vdW-DF gives Ge5Si5C2 [P1] a DOS within ~0.4 eV of EF of 0.115 states/eV per atom.

HSE06 predicts that HfTi3Mo4N4 [I4mm] has a DOS within ~0.4 eV of EF of 0.384 states/eV per atom and an energy of mixing ΔE_mix (reference states: HfMoN and TiMoN, both in space group P4/nmm) of 21.55 meV atom⁻¹.

rMS-RPBEl predicts that the neutral strontium vacancy (V_{Sr}) (next to 4 Au and 8 Ge) in AuSr2Ge3 [Fmmm] (24-atom simulation cell) has a DOS within ~0.4 eV of EF of 0.321 states/eV per atom.

HSE06 gives MoTa7 [Cmmm] a DOS within ~0.4 eV of EF of 0.985 states/eV per atom.

r²SCAN gives the neutral phosphorus vacancy (V_{P}) (site 6 of 6) in MoWTaP3 [Pmm2] (48-atom simulation cell) a DOS within ~0.4 eV of EF of 0.416 states/eV per atom.

LDA predicts that a neutral Ge vacancy (site 5 of 5) in SnGe3 [C2] (36-atom cell) has a DOS within ~0.4 eV of EF of 0.218 states/eV per atom.

PBEsol gives a neutral indium interstitial (In_{i}) in InZr2S4 [P2/m] (28-atom simulation cell) a DOS within ~0.4 eV of EF of 0.325 states/eV per atom.

HSE06 gives a substitutional vanadium impurity at the titanium site in Cr2Ti3Si3 [P63/mcm] (1-in-12 replacement) a DOS within ~0.4 eV of EF of 0.452 states/eV per atom.

vdW-DF-C09 predicts that CuCa2O3 [Immm] has a DOS within ~0.4 eV of EF of 0.127 states/eV per atom.

HSE06 gives GaIn2Zr [I4/mmm] a DOS within ~0.4 eV of EF of 0.252 states/eV per atom.

rVV10 gives ordered Sn0.25Ge1.75Te [Cm] a DOS within ~0.4 eV of EF of 0.222 states/eV per atom, a polycrystalline shear modulus in the Voigt-Reuss-Hill approximation of 17.40 GPa, an isotropic Young's modulus in the Voigt–Reuss–Hill (VRH) scheme of 44.93 GPa, a highest phonon frequency at q = 0 for the cell used in the calculation of 239.7 cm^-1, an energy of mixing ΔE_mix (reference states: Sn2Te and Ge2Te, both in space group Cmcm) of 17.04 meV atom⁻¹ and a Poisson's ratio νH in the Hill approximation of 0.291.

r²SCAN gives the neutral niobium vacancy (V_{Nb}) in MnCrNb2 [P4/mmm] (32-atom simulation cell) a DOS within ~0.4 eV of EF of 0.968 states/eV per atom.

PBEsol gives FeMn2V3 [P4/mmm] a DOS within ~0.4 eV of EF of 0.903 states/eV per atom, a spin polarization P close to the Fermi level of 17.78 % and a largest on-site spin moment of 0.557 Bohr magnetons.

r2SCAN+D3(BJ)-ATM gives the neutral titanium vacancy (V_{Ti}) (next to 10 Pd and 2 Ti) in Pd5Ti3 [Ibam] (32-atom simulation cell) a DOS within ~0.4 eV of EF of 0.726 states/eV per atom.

HSE06 gives a neutral silicon-on-aluminum antisite defect (Si_{Al}) in Al3PdLa3Si2 [P31m] (27-atom simulation cell) a DOS within ~0.4 eV of EF of 0.337 states/eV per atom.

r²SCAN predicts that CoTi6S2 [P31m] has a DOS within ~0.4 eV of EF of 0.680 states/eV per atom.

r²SCAN predicts that a substitutional platinum impurity at the copper site (Pt_{Cu}) in Cu2SrSi2 [I4/mmm] (1-in-10 replacement) has a DOS within ~0.4 eV of EF of 0.337 states/eV per atom.

r2SCAN+D3(BJ) predicts that a substitutional cadmium impurity at the magnesium site (Cd_{Mg}) in Cu2ScMg [Fm-3m] (1-in-8 replacement) has a DOS within ~0.4 eV of EF of 0.577 states/eV per atom.

r²SCAN gives the neutral indium vacancy (V_{In}) (site 4 of 6) in In3N2As [Cm] (36-atom simulation cell) a DOS within ~0.4 eV of EF of 0.246 states/eV per atom.

PBEsol predicts that NbTa2Se3 [R32] has a DOS within ~0.4 eV of EF of 0.697 states/eV per atom, a polycrystalline shear modulus in the Voigt-Reuss-Hill approximation of 80.57 GPa, an isotropic Young's modulus in the Voigt–Reuss–Hill (VRH) scheme of 209.5 GPa, a highest phonon frequency at q = 0 for the cell used in the calculation of 262.0 cm^-1, a Poisson's ratio νH in the Hill approximation of 0.300 and a longitudinal sound velocity vl (polycrystalline) of 5.038 km s⁻¹.

r²SCAN predicts that MoTiC2 [R-3m] has a DOS within ~0.4 eV of EF of 0.332 states/eV per atom.

HSE12s gives a substitutional silver impurity at the palladium site (Ag_{Pd}) (4-fold site) in Pd3IrSc2Si4 [C222] (1-in-9 replacement) a DOS within ~0.4 eV of EF of 0.340 states/eV per atom.

PBEsol gives a neutral copper-on-niobium antisite defect (Cu_{Nb}) in CuPd6Nb [P4/mmm] (32-atom simulation cell) a DOS within ~0.4 eV of EF of 0.894 states/eV per atom.

r2SCAN-L gives Pd5InGe [P4/mmm] a DOS within ~0.4 eV of EF of 0.380 states/eV per atom.